DFT results

Q: What does r²SCAN give for trigonal Ti$_3$NbSn$_2$C$_2$ (titanium niobium tin carbide) (P3m1, trigonal)?
A: The spectral reflectance R(λ) at 450 nm is 49 %, the spectral reflectance R(λ) at 550 nm is 46 %, the spectral reflectance R(λ) at 633 nm is 45 % and the spectral reflectance R(λ) at 650 nm is 46 %.

Task: estimate the r²SCAN+U result for rhombohedral Na$_2$LiCrCl$_6$ (sodium lithium chromium chloride) (R3, rhombohedral).
Answer: formation energy per atom -1.79 eV per atom

Q: What does r²SCAN give for rhombohedral Ba$_3$Bi$_2$O$_8$ (barium bismuth oxide) (R$\bar{3}$m, rhombohedral)?
A: The ab-plane hole mass is 4.2 m₀ and the effective mass of holes in the c direction is 0.74 m₀.

Q: What does HSE06 give for TaC2H6TeCl5 (Cmc21)?
A: The computed E$_g$ (direct) is 2.71 eV, the computed E$_{gap}$ with SO coupling is 2.60 eV and the computed E$_g$^dir (with SOC) is 2.60 eV.

Q: What does r²SCAN give for trigonal Mg$_6$IrAg$_2$ intermetallic (P$\bar{3}$m1, trigonal)?
A: The average Bader volume per Mg atom is 7.9 Å³, the average Bader volume per Ir atom is 36.3 Å³ and the average Bader volume per Ag atom is 40.3 Å³.

Task: estimate the r²SCAN+rVV10 result for trigonal KTlPaBr$_6$ (potassium thallium protactinium bromide) (P$\bar{3}$1c, trigonal).
Answer: conduction-band density-of-states effective mass 13 m₀, effective DOS N$_c$ (T = 300 K) 1.2e+21 cm⁻³, separation between the lowest conduction band and the next one of the same spin 0.00 eV, energy separation to the opposite-spin conduction band minimum 0.42 eV, hole DOS mass m$_{dh}$ 21 m₀ and effective valence band density of states (300 K) 2.4e+21 cm⁻³

Q: What does r²SCAN+rVV10 give for monoclinic Y$_2$In$_3$SnTe$_6$ (yttrium indium tin telluride) (C2/m, monoclinic)?
A: The V$_{zz}$(Y) is 0.65 ×10²¹ V/m², the η$_Q$(Y) is 0.70, the V$_{zz}$(Sn) is 2.69 ×10²¹ V/m² and the η$_Q$(Sn) is 0.56.

Q: What does r²SCAN+rVV10 give for tetragonal Y$_4$SnBi$_2$ intermetallic (I$\bar{4}$2d, tetragonal)?
A: The unsigned on-site spin magnetic moment (Y, w/ SOC) is 0.25 Bohr magnetons and the total spin magnetization with SOC is 2.05 μB per formula unit.